{"compound": "hydroxylated monoclinic HfO2(001) slab carrying 7.6 bridging OH groups per square nanometer", "system": "band of the Mo-Cl stretch of Cl bonded to Mo (one mode per cell) at the reacting site after the step O-H* + MoO2Cl2 → O-MoO2Cl* + HCl, slab model with a cell area of 1.1 nm²", "method": "r2SCAN+rVV10", "remark": "the product may have lower forms; less sure, as it couples to atoms that were held", "share of the named motion in the band [%]": 79}
{"compound": "pristine Ru(0001)", "system": "band of the skeletal bend at CH bonded to two C and Ru (the lower in wavenumber of 2 such; one mode per cell) at the reacting site before the step C5H5* → C5H4* + H* (earlier: Cp is adsorbed alone), slab model with a cell area of 1.0 nm²", "method": "r2SCAN+rVV10", "share of the named motion in the band [%]": 65}
{"compound": "amorphous InGaZnO4 with 6.9 OH per nm²", "system": "band of the rock of CH2 bonded to C and Zn (mixed with the rock of CH3 bonded to C; one mode per cell) at the reacting site after the step O-H* + ZnEt2 → O-ZnEt* + C2H6, 1.2 nm² cell", "method": "r2SCAN+rVV10", "remark": "one small patch, and a learned potential made the glass; noisy force constants; the product may have lower forms", "share of the named motion in the band [%]": 74}